Crystal, Symmetry, System, Method, Remark, Highest optical phonon frequency at Γ [1/cm]
In₃AuAs₂Te₂, "P-4m2, no. 115", lattice fixed to that of AgIn₃As₂Te₂, DFT (r2SCAN), without LO-TO splitting, 206
MgPb5SSe5, P2/m, +1.5% biaxial strain in the (001) plane, DFT (PBEsol), without LO-TO splitting, 201